DFT results

According to rev-vdW-DF2, the band of the symmetric N-C stretch of CH3 bonded to N (one mode per cell) at the reacting site before the step O-Hf(C5H5)(NMe2)(OH)* + H2O → O-Hf(C5H5)(OH)2* + HNMe2 (earlier: HfCp(NMe2)3 binds at O-H and loses NMe2 as HNMe2, then H2O replaces the grafted group's NMe2 with OH, releasing HNMe2) on α-cristobalite SiO2(101) with 4.9 single silanols per nm² (1.6 nm² cell) has a bond length averaged over the stretching bonds of 1.463 Å. At the r2SCAN+rVV10 level, the band of the C-C stretch of C bonded to three C and Ru (mixed with the antisymmetric deformation of CH3 bonded to C; one mode per cell) at the reacting site after the step Ru(dmbd)(CO)3 → Ru(dmbd)(CO)2* + CO* (dmbd = 2,3-dimethylbutadiene) on clean Mo(110) (in-plane cell area of 1.1 nm²) (remark: the product may have lower forms) shows a bond length averaged over the stretching bonds of 1.434 Å, a Cartesian harmonic force constant k coupling the two atoms along their bond of 25.7 eV/Å² and a portion of the band attributable to the stated motion of 38 %. At the r2SCAN+rVV10 level, the band of the antisymmetric Ge-H stretch of GeH3 bonded to Si (one mode per cell) at the reacting site after the step GeH4(g) → GeH3* + H* (at the two atoms of one dimer (bare Si and bare Sn)) on clean (2 × 1) Si(001) surface (in-plane cell area of 2.4 nm²) (remark: the product may have lower forms) shows a bond length averaged over the stretching bonds of 1.528 Å and a Cartesian harmonic force constant k coupling the two atoms along their bond of 15.8 eV/Å². According to PBEsol, the band of the Hf-O stretch of OH bonded to Hf and Mo (mixed with the skeletal bend at Mo bonded to Cl and four O; Hf-O stretch of O bonded to Hf and Mo; one mode per cell) at the reacting site after the step O-H* + MoO2Cl2 → O-MoO2Cl* + HCl on a-HfO2 surface at a coverage of 6.7 OH/nm² (in-plane cell area of 1.2 nm²) (remark: one small patch, and a learned potential made the glass; the product may have lower forms) has a bond length averaged over the stretching bonds of 2.266 Å. According to rev-vdW-DF2, the band of the C-C stretch of CH bonded to two C and Ru (the 3rd highest in wavenumber of 5 such; one mode per cell) at the reacting site after the step RuCp2 → Ru(C5H5)* + C5H5* on clean Ru(0001) (in-plane cell area of 1.0 nm²) (remark: the product may have lower forms) has a bond length averaged over the stretching bonds of 1.431 Å. According to PBEsol, the band of the symmetric C-H stretch of CH3 bonded to Pt (2 modes per cell) at the reacting site after the step Pt(MeCp)Me3 → Pt(MeCp)Me2* + Me* on bare Ir(111) (1.0 nm² cell) (remark: other bonds also changed, which the equation doesn't show; the product may have lower forms) has a bond length averaged over the stretching bonds of 1.103 Å. At the PBEsol level, the band of the Al-O stretch of OH bonded to two Al and Hf (the higher in wavenumber of 2 such; one mode per cell) at the reacting site before the step O-H* + (O)2HfCl2* → (O)3HfCl* + HCl (earlier: HfCl4 binds at O-H and loses Cl as HCl, then the grafted group loses Cl as HCl to another O-H) on (0001)-oriented α-Al2O3 with a hydroxylated surface (15.3 bridging OH sites/nm²) (in-plane cell area of 1.4 nm²) shows a bond length averaged over the stretching bonds of 1.823 Å. According to PBEsol, the band of the C-C stretch of CH3 bonded to C (mixed with the rock of CH3 bonded to C; the highest in wavenumber of 3 such; 4 modes per cell) at the reacting site after the step Hf(NEtMe)4 → Hf(NEtMe)3* + NEtMe* on bare β-Si3N4(0001) (1.5 nm² cell) (remark: the product may have lower forms) has a bond length averaged over the stretching bonds of 1.522 Å. At the PBEsol level, the band of the Mo-Cl stretch of Cl bonded to Mo (one mode per cell) at the reacting site after the step MoO2Cl2 → MoO2Cl* + Cl* on clean Rh(111) (in-plane cell area of 1.0 nm²) (remark: the product may have lower forms) shows a bond length averaged over the stretching bonds of 2.252 Å. At the r2SCAN+rVV10 level, the band of the O-H stretch of OH bonded to Al and Zn (one mode per cell) at the reacting site after the step O-AlCl2* + H2O → O-AlCl(OH)* + HCl (earlier: AlCl3 monomer binds at O-H and loses Cl as HCl) on a-InGaZnO4 surface at a coverage of 6.9 OH/nm² (in-plane cell area of 1.2 nm²) (remark: one small patch, and a learned potential made the glass; the product may have lower forms) shows a bond length averaged over the stretching bonds of 0.961 Å. According to rev-vdW-DF2, the band of the Si-B stretch of BH2 bonded to Si (one mode per cell) at the reacting site after the step BH3(g) → BH2* + H* (at the two atoms of one dimer (bare Si and bare Si)) on clean Si0.5Ge0.5(001)-2×1 (in-plane cell area of 2.5 nm²) (remark: the product may have lower forms) has a bond length averaged over the stretching bonds of 1.947 Å. At the r2SCAN+rVV10 level, the band of the symmetric Mo-O stretch of O bonded to Ga and Mo (one mode per cell) at the reacting site after the step MoO2Cl2 → MoO2Cl* + Cl* on pristine GaAs(110) (in-plane cell area of 1.4 nm²) (remark: the product may have lower forms) shows a bond length averaged over the stretching bonds of 1.729 Å and a Cartesian harmonic force constant k coupling the two atoms along their bond of 37.0 eV/Å². According to rev-vdW-DF2, the band of the antisymmetric C-H stretch of CH3 bonded to N (the lower in wavenumber of 2 such; one mode per cell) at the reacting site after the step Hf(NEtMe)4 → Hf(NEtMe)3* + NEtMe* on bare Ge(100), with buckled dimers (p(2×2)) (1.3 nm² cell) (remark: the product may have lower forms) has a bond length averaged over the stretching bonds of 1.111 Å. At the PBEsol level, the band of the Ga-O stretch of O bonded to Ga and Mo (one mode per cell) at the reacting site after the step MoO2Cl2 → MoO2Cl* + Cl* on bare β-Ga2O3(010) (1.4 nm² cell) (remark: other bonds also changed, which the equation doesn't show; the product may have lower forms) shows a bond length averaged over the stretching bonds of 1.886 Å.